| Formula | Symmetry | Case | Functional | Remark | Result |
|---|---|---|---|---|---|
| (101̄0) hexagonal Sn₂CGe surface | P6₃mc | 16.9 Å film | PBEsol | - | vacuum work function 4.63 eV |
| hexagonal Ac₃In | P6₃/mmc | Hf-for-Ac substitution, 1 in 18 | r2SCAN | - | cell parameter a 7.679 Å; c 5.928 Å; mean distance between the dopant and its 12 nearest neighbours 3.663 Å; relative change in volume per atom -2.341 % |
| monoclinic Si₂GeN₄ | P2₁/m | - | HSE06@PBE | - | calculated energy gap 5.22 eV |
| cubic Ir₃Al | Pm3̄m | neutral Al vacancy, 32-atom cell | rev-vdW-DF2 | - | DOS within ~0.4 eV of E_F 0.952 states/eV per atom |
| tetragonal Lu₂Si₄TaNbO₁₆ | P4̄m2 | - | HSE06@PBE | - | calculated energy gap 4.95 eV |
| monoclinic Ru₃Co₄ | C2/m | - | r2SCAN | - | DOS within ~0.2 eV of E_F 1.271 states/eV per atom |
| orthorhombic NbSn₂ | Fddd | - | PBEsol | - | formation energy -0.21 eV per atom |
| CSi9 | I-4m2 | Mg substituting for Si (site 1 of 5), 1 in 45 | r2SCAN | doubtful: the average over energy may be far from the value at the Fermi level itself, and can even change the other way | DOS within ~0.4 eV of E_F 0.064 states/eV per atom |
| TaAs2 | C2/m | neutral Ta vacancy, 36-atom cell | r2SCAN | - | mean outward relaxation of the nearest neighbours around the defect -0.002 Å; maximum atomic displacement in the host lattice 0.109 Å |
| tetragonal Cu₂GaAlSe₄ | I4̄ | Mn-for-Cu substitution (site 2 of 2), 1 in 8 | PBE | doubtful: the moment doesn't fit the electron count, so bands are partly filled on this k-mesh | net spin magnetisation per cell 4.37 μB; maximum spin magnetic moment on a single atom 3.878 μB |
| (100) monoclinic TiTaGeSi₃ surface | C2 | 6.4 Å film | RPBE | - | DOS within ~0.2 eV of E_F 0.542 states/eV per atom |
| Hf3ZrN4 | Pm-3m | C substituting for N (next to 4 Hf and 2 Zr), 1 in 16 | SevenNet-0 (machine-learned potential) | - | ΔE_sub 1.17 eV |